Computed values

Compound; Space group; System; Theory; Remark; Work function Φ [eV]
ScTe3; Cmcm; sheet, 1 layer; N12-SX; -; 4.50
AlCaHSi; P3m1; (11-20) slab, film thickness 6.2 Å; PBEsol; -; 4.27
CN2Nb3; Immm; (001) slab, film thickness 18.8 Å; AM05; -; 3.00
C4Nb4Ti; I4/m; (001) slab, film thickness 6.7 Å; r²SCAN; -; 3.54
ScZrRuIr; F-43m; (110) surface, 6.8 Å film; r²SCAN; -; 4.28
IrNiScTi; F-43m; (110) slab, film thickness 8.8 Å; HSE06; -; 3.81
ordered Sn0.75Ge0.25SSe; -; arsenic atom occupying a sulfur lattice site (AsS) (site 3 of 4) in a sheet, sublattice concentration 1/12; r²SCAN; -; 6.28
Co3NiPt3; R3m; (11-20) slab, film thickness 4.0 Å; PBEsol; -; 5.01
Pt3S2Se6V; Pm; two-dimensional (2D) nanosheet, 2 monolayers; LDA; -; 5.22
uranium oxyselenide (UOSe); P4/nmm; (100) slab, film thickness 5.7 Å; PBEsol+SOC; doubtful; 4.09
MgScGa; P63/mmc; (10-10) surface, 16.4 Å film; PBEsol; -; 3.82
YbPdZn; -; (001) film, about 8 Å thick, with Ce for the outermost Yb; TM; -; 2.75
AsAu3Mg4; R-3m; (10-10) slab, film thickness 4.0 Å; PBEsol; -; 4.13
CuMg5; -; (10-10)-cut slab, thickness ≈ 9 Å, indexed as {11-20} in the underlying hexagonal cell, In substituted for the outermost Mg; PBEsol+D3(BJ); -; 4.13
Au3CaZn3; -; (0001)-cut slab, around 10 Å in thickness, indices relative to the ordered structure's axes, outermost Ca exchanged for Sr; r²SCAN; -; 2.88
S6TaW2; Cm; two-dimensional (2D) nanosheet, 1-layer; LDA; -; 5.97